DFT results

When KNaLi2Be4Sb4 (C2/m, no. 12) is calculated with GGA-PBEsol, the mean electron mass is 0.52 electron masses.
When La2SeSHF (P-6m2, no. 187) (superlattice, 2/2 stacking) is calculated with GGA-PBEsol, the mean electron mass is 0.40 electron masses.
We ran r2SCAN+D3(BJ) on Ge2STeSe2 (Cm, no. 8) and found that its mean electron mass is 0.49 electron masses.
When Na2Ag3F4Br (Cm, no. 8) is calculated with r²SCAN, the mean electron mass is 0.44 electron masses.
When Tl3TaTe4 (I-43m) is calculated with SOGGA11, the mean electron mass is 1.88 electron masses.
When Cd3ZnSeTe3 (R3m) is calculated with r2SCAN-L, the mean electron mass is 0.09 electron masses.
When TlCdRhI6 (P312, no. 149) is calculated with rMS-RPBEl, the mean electron mass is 0.79 electron masses.
When La3YIn4O12 (Pm, no. 6) is calculated with HSE, the mean electron mass is 0.41 electron masses.
When Sr5SeS3Te (Cm, no. 8) is calculated with r²SCAN (remark: doubtful), the mean electron mass is 0.41 electron masses.
We ran GGA-PBEsol on Cs2FCl (R-3m, no. 166) and found that its mean electron mass is 0.40 electron masses.
When Sn3Pb2SeTe4 (C2/m, no. 12) is calculated with HSE (remark: doubtful), the mean electron mass is 0.13 electron masses.
When Rb2CaMgF6 (Fm-3m, no. 225) is calculated with MS2, the mean electron mass is 0.49 electron masses.
When strontium metaphosphate (P-31m, no. 162) is calculated with r²SCAN, the mean electron mass is 0.54 electron masses.
We ran EV93 on Ga2Al3As4Sb (R3m, no. 160) and found that its mean electron mass is 0.10 electron masses.
We ran LDA on Li2SnI6 (R-3, no. 148) and found that its mean electron mass is 0.90 electron masses.
We ran HSE on In2AuAlSb2P2 (P1, no. 1) and found that its mean electron mass is 0.13 electron masses.